At the DFT-PBE level, MnB4 (Pnnm) (spins ferromagnetic) shows a net magnetic moment of 0.12 μB/atom. According to PET-MAD-S 1.6 (machine-learned potential), orthorhombic IrWO5 (Amm2, No. 38) (+2% strain along the [010] axis, no transverse cell relaxation) has an energy relative to the unstrained cell of 5.986 meV/atom and a uniaxial stress, positive in tension of 7.158 GPa. At the EAM (force field) level, L12 Pt3Ag (Pm-3m) (+1.5% biaxial strain in the (110) plane, other dimensions held) (remark: without LO-TO splitting) shows a highest zone-center phonon frequency of 180 cm-1. At the revPBE level, cubic CsO4Cl (under biaxial strain of +1.2% in the (111) plane) shows an energy relative to the unstrained cell of 0.294 meV/atom and a mean in-plane stress, positive in tension of 0.166 GPa. At the DFT-PBE level, tetragonal Ge3SnTe4 (P4/mmm, No. 123) shows a formation energy of -0.11 eV/atom. According to DFT-PBEsol, tetragonal Bi2Se (I41/amd, No. 141) has a volume of 31.3 Å³/atom. At the DFT-PBEsol level, cubic La2ScGaO6 (Fm-3m, No. 225) (at 5 GPa) shows a calculated band gap of 3.03 eV. At the r²SCAN+rVV10 level, PAsO4 (Pnma) (-2.4% biaxial strain in the (001) plane) (remark: without LO-TO splitting) shows a highest zone-center phonon frequency of 1252 cm-1. In experiments on HfO2 (tetragonal, P42/nmc), the density is 10.01 g/cm³ (high-temperature phase). At the DFT-PBEsol level, polar orthorhombic HfO2 (Pca21, No. 29) shows a lattice constant a of 5.205 Å, a lattice constant b of 4.998 Å, a lattice constant c of 5.021 Å, a density of 10.70 g/cm³, a mean distance to the nearest neighbour of 2.054 Å and a shortest distance from Hf to another atom of 2.026 Å. At the CHGNet 0.3.0 (machine-learned potential) level, Ga2MoO6 (P42/mnm) shows a bulk modulus of 146 GPa. According to rVV10, NiAl2 (P-3m1) has a formation energy of -0.31 eV/atom. Measurements on CdSe (P63mc) find a longitudinal speed of sound of 3.86 km/s (single crystal, 300 K, piezoelectrically active mode), a transverse speed of sound of 1.59 km/s and a Debye temperature of 181 K. According to PET-OMAD-S (machine-learned potential), cubic CdSe (F-43m, No. 216) has a longitudinal speed of sound in a polycrystal of 3.525 km/s, a transverse speed of sound in a polycrystal of 1.591 km/s and an elastic Debye temperature of 175.6 K. According to DFT (r2SCAN), tetragonal MgZn4O5 (I-4m2, No. 119) has a lattice constant a of 3.228 Å, a lattice constant c of 22.74 Å, a density of 5.127 g/cm³, a mean distance to the nearest neighbour of 1.972 Å, a shortest distance from Zn to its first shell of neighbours of 1.976 Å and a longest distance from Zn to its first shell of neighbours of 1.981 Å. According to DFT-PBEsol, trigonal SrGeCO (P3m1, No. 156) has a volume of 18.6 Å³/atom. At the DFT-PBEsol level, LiZnPS4 (I-4) shows a hole mass (harmonic mean over directions) of 0.921 m_e. At the hybrid DFT (HSE06) level, SrSc2TiO6 (R32) shows a calculated band gap of 3.48 eV. At the DFT (r2SCAN) level, trigonal MnI2 (P-3m1, No. 164) (at 8 GPa) (remark: not the ground state) shows a net magnetic moment of 1.67 μB/atom. At the PET-OMAD-S (machine-learned potential) level, monoclinic Be2Zn2STe3 (Cm, No. 8) shows a bulk modulus of 59 GPa. When GaP (F-43m) is measured, the hole mass is 0.5 m_e (mean value). At the DFT-PBE level, wurtzite GaP (P63mc) shows a hole mass (harmonic mean over directions) of 0.242 m_e. At the DFT-PBE level, C15 CaIr2 (Fd-3m) shows a bulk modulus of 167 GPa. According to DFT (LDA), hexagonal MoReSe4 (P-6m2, No. 187) has a density of states within about 0.2 eV of the Fermi level of 0.555 states/eV per atom. At the DFT-PBE level, monoclinic SnSi2O6 (C2, No. 5) (remark: doubtful) shows a hole mass (harmonic mean over directions) of 3.158 m_e. According to DFT-PBE, Cs2Li2SiO4 (P-1) (-2.4% biaxial strain in the (100) plane) has a volume of 16.1 Å³/atom. According to DFT-PBEsol, hexagonal Pd4GeSi (P-6m2, No. 187) has a density of 10.23 g/cm³, a mean distance to the nearest neighbour of 2.536 Å, a lattice constant a of 4.210 Å, a lattice constant c of 5.565 Å and a mean distance from the Pd site to its first shell of neighbours of 2.733 Å. At the DFT-PBE level, CuMnO2 (C2/m) (-0.75% uniaxial strain along [010]) (remark: doubtful: the smearing may have much effect on the result) shows a net magnetic moment of 1.00 μB/atom. According to GFN1-xTB (tight binding), beta-Si3N4 (P63/m, No. 176) (+3.6% strain along the [1-100] axis, no transverse cell relaxation) has a hole mass (harmonic mean over directions) of 1.793 m_e, an energy relative to the unstrained cell of 14.30 meV/atom and a uniaxial stress, positive in tension of 11.07 GPa. At the DFT-PBEsol level, rhombohedral GaInPSb (R3m, No. 160) (+1.6% strain along the [0001] axis, no transverse cell relaxation) shows a lowest optical phonon at the zone centre (negative if imaginary) of 49.11 cm⁻¹. At the DFT-PBEsol level, hexagonal Hf3Ti2Ga3 (P63/mcm, No. 193) (under biaxial strain of -0.8% in the (0001) plane) shows a strain normal to the (0001) plane of 0.436 %. According to DFT-PBE, trigonal ScAlGaN3 (P3m1, No. 156) has a hole mass (harmonic mean over directions) of 0.660 m_e. At the rigid-ion Morse (force field) level, orthorhombic TiGeO4 (Cmmm, No. 65) (under biaxial strain of -0.8% in the (001) plane) shows an energy relative to the unstrained cell of 1.882 meV/atom and a mean in-plane stress, positive in tension of -3.844 GPa. At the vdW-DF2 level, hexagonal InVP2Br2 (P-6m2, No. 187) (remark: doubtful: it includes the strain energy of another functional's geometry) shows a formation energy of -0.55 eV/atom. According to PBE+U, monoclinic Cu3V2MnO6 (C2/m, No. 12) has a largest spin moment on one atom of 4.130 μB.